Computed values

[DFT (r2SCAN)] trigonal CaS2Tl2 (P-3m1, #164): mass density = 5.97 g/cc, ΔE vs. competing phases = 4 meV per atom
[DFT (r2SCAN)] KAsH2 (Imm2) (remark: without LO-TO splitting): highest-frequency Γ mode without LO–TO splitting = 2120 1/cm
[r²SCAN+rVV10] tetragonal Rh2Sb2Sr (I4/mmm, #139): mass density = 7.93 g/cc, energy of cohesion = 4.57 eV/atom, density of states at the Fermi level = 0.595 per eV per atom
[hybrid DFT (HSE06)] orthorhombic BrCl8Cs3Ge3 (Pmn2_1, #31): computed smallest direct gap = 2.13 eV
[optB86b-vdW] orthorhombic BrInS (Pmmn, #59): volume per atom = 26 Å³/atom
[r²SCAN+rVV10] ZnSeO4 (Pnma): mass density = 4.72 g/cc, ΔE vs. competing phases = -42 meV per atom, energy of cohesion = 3.71 eV/atom
[PBEsol, at 300 K with vibrations] rhombohedral Lu2Ni2Zn15 (R-3m, #166): PBEsol volume at 300 K including vibrational effects = 14.76 Å³/atom
[r²SCAN+rVV10] hexagonal Si3Y5 (P6_3/mcm, #193): current spin polarization (I_maj − I_min)/(I_maj + I_min) = 0.0 %, RMS Fermi velocity v_F,rms = 2.28 10⁵ m/s, minimum plasma frequency over all directions = 1.67 eV, resistivity × mean free path (ρλ) = 42.7 10⁻¹⁶ Ω m², resistivity–mean free path product along the most favorable axis = 35.3 10⁻¹⁶ Ω m², (ρλ)_max (worst axis) = 47.8 10⁻¹⁶ Ω m²